DFT results

According to RPBE//rev-vdW-DF2, the reaction cyclo[C(CH3)(NCH3)N(CH3)Si]* → SiN(C(CH3)(NCH3))(CH3)* on Ru(10-11) (remark: not checked against measurements; a pose with a barely broken bond is lower) has a reaction energy for separately adsorbed reactants and products of -0.19 eV.